When the reaction N-H* + LaCp3 → N-La(C5H5)2* + CpH (first ligand exchange) on (0001)-oriented beta-Si₃N₄ with surface concentrations of 6.0 NH₂/nm2 and 6.0 NH/nm2 (1.50 nm² surface cell) is calculated with RPBE//r2SCAN+rVV10 (remark: r2SCAN+rVV10 missed its lab check on barriers), the activation barrier (from the adsorbed state) is 1.89 eV, the transition-state energy (relative to the separated reactants) is 2.40 eV, the reverse barrier (from the adsorbed products) is 0.40 eV and the overall barrier (largest rise from any state to a later one, desorption included) is 2.40 eV. We ran ωB97M-V//r2SCAN+rVV10 on the ligand transfer Cl* + Al(CH3)3 → CH3* + AlCl(CH3)2, which hands CH3 to a top Ga atom (originally bonded to 3 N and 2 Cl) on GaN(0001), with three Cl for every four top Ga atoms (1.05 nm² cell) (remark: r2SCAN+rVV10 missed its lab check on barriers; the polar slab has an unscreened field; the saddle may be that of another motion) and found that its activation barrier (from the start of the path) is 0.77 eV, its transition-state energy (relative to the separated reactants) is 0.26 eV, its reverse barrier (from the adsorbed products) is 1.43 eV and its overall barrier (largest rise from any state to a later one, desorption included) is 0.77 eV. When the reaction O-Zr(NMe2)3* + NH2 → O-Zr(NMe2)2(NMeCH2)* + NH3 (hydrogen abstraction by a radical; following O-H* + Zr(NMe2)4 → O-Zr(NMe2)3* + HNMe2; the grafted Zr is bonded to one O and one OH of the surface) on hydroxylated (101) surface of α-cristobalite SiO₂, 4.9 OH nm⁻², all single silanols (surface cell area 1.63 nm²) is calculated with r2SCAN+rVV10 (remark: not checked against measurements; a lower path may exist; depends on whether the radical takes a hydrogen bond; the starting surface has a lower form), the activation barrier (from the adsorbed state) is 0.01 eV, the transition-state energy (relative to the separated reactants) is -0.11 eV, the reverse barrier (from the adsorbed products) is 1.03 eV and the overall barrier (largest rise from any state to a later one, desorption included) is 0.15 eV. When the reaction O-Zr(C5H5)(NMe2)2* + H2O → O-Zr(C5H5)(NMe2)(OH)* + HNMe2 (co-reactant's ligand exchange; following O-H* + ZrCp(NMe2)3 → O-Zr(C5H5)(NMe2)2* + HNMe2; the grafted Zr is bonded to one O of the surface; one surface proton has also moved) on amorphous Ta₂O₅ with 4.7 OH/nm² (surface cell area 1.27 nm²) is calculated with RPBE//r2SCAN+rVV10 (remark: r2SCAN+rVV10 missed its lab check on barriers; a barrierless path may exist; a lower path may exist; one patch of a glass that a learned potential made; the starting surface has a lower form), the activation barrier (from an intermediate) is 1.09 eV and the transition-state energy (relative to the separated reactants) is 0.89 eV. When the reaction O-H* + AlMe3 → O-AlMe2* + CH4 (first ligand exchange) on AlN(10-10) with OH and H coadsorbed on all surface Al and N sites, respectively (one per site) (0.93 nm² surface cell) is calculated with RPBE//r2SCAN+rVV10 (remark: r2SCAN+rVV10 missed its lab check on barriers), the activation barrier (from the adsorbed state) is 0.59 eV, the transition-state energy (relative to the separated reactants) is 0.33 eV and the reverse barrier (from the adsorbed products) is 2.34 eV. We ran HSE06-D3(BJ)//r2SCAN+rVV10 on the etch step (*Ge)(*Si)Si(OH)2 + H2O(g) + H2O(g) → (*Ge)Si(OH)3 + *SiH + H2O(g) (H2O breaking the Si-Si back bond, with a second H2O as the proton's relay; once the site has reacted with 1 H2O) on Si0.5Ge0.5(100)-(2×1), with one H on each dimer atom (at the Si that starts bonded to O at 1.64, O at 1.65, Si at 2.36 and Ge at 2.41 Å, whose 2.36 Å bond breaks, 1.22 nm² cell) (remark: r2SCAN+rVV10 missed its lab check on barriers; a lower path may exist; one random arrangement of the alloy; other bonds change too; the relay never takes the proton) and found that its activation barrier (from the adsorbed state) is 1.49 eV, its transition-state energy (relative to the separated reactants) is 0.49 eV, its reverse barrier (from the adsorbed products) is 2.46 eV and its overall barrier (largest rise from any state to a later one, desorption included) is 1.49 eV. We ran rev-vdW-DF2//r2SCAN+rVV10 on the reaction Ga(CH3)2* + H* → GaCH3* + CH4(g) (elimination from an adsorbed fragment; the group's CH3 leaves with the other site's H) at the two atoms of one dimer (Ge-Ga(CH3)2 and Ge-H) on H/Ge(001)-(2×1), H-covered everywhere but the reaction site (surface cell area 2.56 nm²) (remark: not checked against measurements) and found that its activation barrier is 1.61 eV and its reverse barrier (from the adsorbed products) is 1.29 eV. We ran ωB97M-V//r2SCAN+rVV10 on the reaction O-Sn(OMe)3* + H2O → O-Sn(OH)(OMe)2* + MeOH (co-reactant's ligand exchange; following O-H* + Sn(OMe)4 → O-Sn(OMe)3* + MeOH; the grafted Sn is bonded to two O and one OH of the surface) on hydroxylated β-Ga₂O₃ substrate, (010) face, OH site density 5.8 nm^-2 (terminal) and 5.8 nm^-2 (bridging) (surface cell area 1.37 nm²) (remark: r2SCAN+rVV10 missed its lab check on barriers) and found that its activation barrier (from the adsorbed state) is 1.26 eV, its transition-state energy (relative to the separated reactants) is 0.60 eV and its reverse barrier (from the adsorbed products) is 1.00 eV. When the reaction CH3* → CH2* + H* (decomposition of an adsorbed fragment; the group's H moves to a surface C atom that is bonded to its site) at two bonded surface atoms (C-CH3 and bare C) on otherwise hydrogen-covered diamond (110) surface (1.07 nm² surface cell) is calculated with RPBE//r2SCAN+rVV10 (remark: r2SCAN+rVV10 missed its lab check on barriers), the activation barrier is 1.65 eV and the reverse barrier is 1.56 eV. When the reaction Al(CH3)3(g) → Al(CH3)2* + CH3* (dissociative adsorption; Al(CH3)2 goes to the Sb atom and CH3 to the Ga atom) at two bonded surface atoms (bare Ga and bare Sb) on clean (110) surface of GaSb (surface cell area 1.58 nm²) is calculated with ωB97M-V//r2SCAN+rVV10 (remark: r2SCAN+rVV10 missed its lab check on barriers), the activation barrier (from the adsorbed state) is 0.09 eV, the transition-state energy (relative to the separated reactants) is -0.77 eV, the reverse barrier is 0.43 eV and the overall barrier (largest rise from any state to a later one) is 0.09 eV. When the reaction H2Se(g) → SeH* + H* (dissociative adsorption) at the two atoms of one dimer (bare As and bare As) on clean GaAs(001)-c(4×4)β (the dimer is the middle one of its block, 1.28 nm² cell) is calculated with r2SCAN+rVV10 (remark: this method missed its lab check on barriers), the activation barrier (from the adsorbed state) is 1.06 eV, the transition-state energy (relative to the separated reactants) is 0.82 eV, the reverse barrier is 0.23 eV and the overall barrier (largest rise from any state to a later one) is 1.06 eV. When the reaction O-H* + VCl4 → O-VCl3* + HCl (first ligand exchange) on (0001)-oriented α-Al₂O₃ with a hydroxylated surface, 15.3 bridge-bonded OH per nm² (surface cell area 1.37 nm²) is calculated with HSE06-D3(BJ)//r2SCAN+rVV10 (remark: r2SCAN+rVV10 missed its lab check on barriers; other bonds change too), the activation barrier (from the adsorbed state) is 1.33 eV, the transition-state energy (relative to the separated reactants) is -0.74 eV and the reverse barrier (from the adsorbed products) is 0.87 eV. We ran r2SCAN+rVV10 on the reaction SiH3(NiPr2) → SiH3* + NiPr2* (dissociative adsorption) on bare rutile TiO₂(110) (surface cell area 1.15 nm²) (remark: this method missed its lab check on barriers; sensitive to the slab's thickness) and found that its activation barrier (from the adsorbed state) is 0.92 eV, its transition-state energy (relative to the separated reactants) is -0.11 eV, its reverse barrier is 1.57 eV and its overall barrier (largest rise from any state to a later one) is 0.92 eV. When the etch step (*P)2(*PCl)GaCl → the surface without it + GaCl(g) (GaCl leaving; once the site has reacted with 1 Cl2) on pristine GaP(110) surface (surface unit cell of 1.25 nm²) is calculated with r2SCAN+rVV10 (remark: not checked against measurements; it's only for a move to another site; the saddle may be that of another motion), the activation barrier is 3.05 eV, the reverse barrier (from the adsorbed products) is 1.16 eV and the overall barrier (largest rise from any state to a later one, desorption included) is 3.19 eV. We ran r2SCAN+rVV10 on the etch step (*Si)(*SiH)2Si• + CH2F2(g) → (*Si)(*SiH)2SiF + CH2F(g) (the dangling bond taking F from CH2F2) on Si(110):H (1 H per top Si) (1.25 nm² supercell) (remark: this method missed its lab check on barriers; semilocal DFT tends to lower or remove radicals' barriers) and found that its activation barrier (from the adsorbed state) is 0.93 eV, its transition-state energy (relative to the separated reactants) is 0.78 eV, its reverse barrier (from the adsorbed products) is 1.55 eV and its overall barrier (largest rise from any state to a later one, desorption included) is 0.93 eV. We ran HSE06-D3(BJ)//r2SCAN+rVV10 on the reaction O-H* + (O)2GaMe* → (O)3Ga* + CH4 (later ligand exchange; following O-H* + GaMe3 → O-GaMe2* + CH4 and then O-H* + O-GaMe2* → (O)2GaMe* + CH4; the grafted Ga is bonded to three O of the surface) on hydroxylated monoclinic HfO2(001), with 7.6 bridging OH per nm² (1.06 nm² cell) (remark: r2SCAN+rVV10 missed its lab check on barriers; a higher saddle may lie on the way; may be largely strain) and found that its activation barrier is 2.45 eV and its reverse barrier (from the adsorbed products) is 0.89 eV. We ran r2SCAN+rVV10 on the reaction Si-N + HCl → Si-Cl + H-N of one molecule with one Si-N bond in amorphous Si₂N₂O network (bond with the minimum transition-state energy among those sampled) (remark: barely checked against measurements; a learned potential made the glass; probably about 0.2 eV too low, to judge by coupled cluster on molecules; the molecule may have easier ways to react; the attacked bond doesn't fully break) and found that its activation barrier (from the molecule's lowest state beside the bond) is 0.11 eV. When the reaction Si-O + NH3 → Si-NH2 + H-O of one molecule with one Si-O bond in amorphous Zn₂SiO₄ network (3 typical bonds, averaged) is calculated with PBE0-D3(BJ) on r2SCAN+rVV10 geometries (remark: barely checked against measurements; a learned potential made the glass; probably about 0.2 eV too low, to judge by coupled cluster on molecules; the search is unsure in glasses with a metal; at some sites the attacked bond doesn't fully break; includes the molecule's move from another atom, where it may react more easily; at some sites a higher saddle may lie on the way), the activation barrier (from the molecule's lowest state beside the bond) is 1.58 eV. When the reaction Sn-O + H2 → Sn-H + H-O of one molecule with one Sn-O bond in amorphous SnO₂ network (bond with the minimum transition-state energy among those sampled) is calculated with r2SCAN+rVV10 (remark: barely checked against measurements; a learned potential made the glass; probably about 0.2 eV too low, to judge by coupled cluster on molecules; the search is unsure in glasses with a metal; reducing the cations instead may be far more favourable; the attacked bond doesn't fully break; the H passes by way of another atom), the activation barrier (from the molecule's lowest state beside the bond) is 0.14 eV. We ran RPBE//r2SCAN+rVV10 on the reaction N2H4(g) + H* → N2H3* + H2(g) (exchange with a surface group; the molecule's H atom bonds to the surface group's H atom, and the rest of the molecule stays on the surface) at a surface In atom on H-precovered InN(0001) (θ(H) = 3/4, in-plane cell area 1.30 nm²) (remark: not checked against measurements; other bonds change too) and found that its activation barrier (from the adsorbed state) is 0.79 eV, its transition-state energy (relative to the separated reactants) is -0.18 eV, its reverse barrier (from the adsorbed state) is 0.63 eV and its overall barrier (largest rise from any state to a later one, desorption included) is 0.79 eV. When the etch step *RuO + *F → RuOF(g) (the Ru is an adatom, and takes F from the terrace) on Ru(10-10) with a terrace F coverage of 1.1 nm⁻² (surface unit cell of 0.92 nm²) is calculated with RPBE//r2SCAN+rVV10 (remark: not checked against measurements; its electronic state is in doubt; r2SCAN+rVV10's magnetism here may be an artefact), the activation barrier is 0.40 eV. We ran RPBE//r2SCAN+rVV10 on the reaction Ti(NMe2)4 → Ti(NMe2)3* + NMe2* (dissociative adsorption) on pristine Al(111) surface (surface cell area 1.10 nm²) (remark: r2SCAN+rVV10 missed its lab check on barriers; a higher saddle may lie on the way; a lower path may exist; crowded by its periodic images; the saddle covers only part of the step; the saddle may be that of another motion) and found that its activation barrier (from the adsorbed state) is 0.38 eV, its transition-state energy (relative to the separated reactants) is 1.37 eV, its reverse barrier is 0.16 eV and its overall barrier (largest rise from any state to a later one) is 1.37 eV. When the reaction CCTBA → CO* + C11H10Co2O5* (dissociative adsorption) on bare W(110) (1.13 nm² cell) is calculated with rev-vdW-DF2//r2SCAN+rVV10 (remark: r2SCAN+rVV10 missed its lab check on barriers; a higher saddle may lie on the way; the saddle may be that of another motion), the activation barrier (from the adsorbed state) is 3.02 eV, the transition-state energy (relative to the separated reactants) is -4.68 eV and the reverse barrier is 0.56 eV. When the ligand transfer F* + AlCl(CH3)2 → Cl* + AlF(CH3)2, which hands Cl to a top La atom (originally bonded to 9 F; already with 1 Cl in place of as many F) on LaF₃(0001) facet (surface unit cell of 1.33 nm²) is calculated with RPBE//r2SCAN+rVV10 (remark: r2SCAN+rVV10 missed its lab check on barriers; a higher saddle may lie on the way; a lower path may exist; other bonds change too; the products lie above the transition state; the saddle covers only part of the step; the saddle may be that of another motion), the activation barrier (from the adsorbed state) is 0.19 eV and the transition-state energy (relative to the separated reactants) is -0.43 eV. When the reaction In-O + NH3 → In-NH2 + H-O of one molecule with one In-O bond in amorphous In2O3 (at the bond with the lowest transition state found) is calculated with r2SCAN+rVV10 (remark: barely checked against measurements; a learned potential made the glass; probably about 0.2 eV too low, to judge by coupled cluster on molecules; the search is unsure in glasses with a metal), the activation barrier (from the molecule's lowest state beside the bond) is 0.31 eV. When the reaction ZnEt* → Zn* + Et* (further dissociation; following ZnEt2 → ZnEt* + Et*; the grafted Zn is bonded to one O of the surface) on bare monoclinic ZrO2(-111) (1.33 nm² cell) is calculated with rev-vdW-DF2//r2SCAN+rVV10 (remark: not checked against measurements; the saddle may be that of another motion), the activation barrier is 2.27 eV, the reverse barrier is 0.03 eV and the overall barrier (largest rise from any state to a later one) is 2.27 eV. We ran rev-vdW-DF2//r2SCAN+rVV10 on the reaction TiCl4 → TiCl3* + Cl* (dissociative adsorption) on pristine InP(110) surface (surface cell area 1.47 nm²) (remark: r2SCAN+rVV10 missed its lab check on barriers) and found that its activation barrier (from the adsorbed state) is 0.17 eV, its transition-state energy (relative to the separated reactants) is -0.82 eV, its reverse barrier is 0.23 eV and its overall barrier (largest rise from any state to a later one) is 0.17 eV. We ran RPBE//r2SCAN+rVV10 on the reaction O-H* + SiCl4 → O-SiCl3* + HCl (first ligand exchange) on wurtzite-type ZnO(0001) with a hydroxyl coverage of 5.6 bridging OH per nm² (1.08 nm² surface cell) (remark: r2SCAN+rVV10 missed its lab check on barriers; the polar slab has an unscreened field; the saddle covers only part of the step) and found that its activation barrier (from the adsorbed state) is 0.35 eV and its transition-state energy (relative to the separated reactants) is 0.06 eV.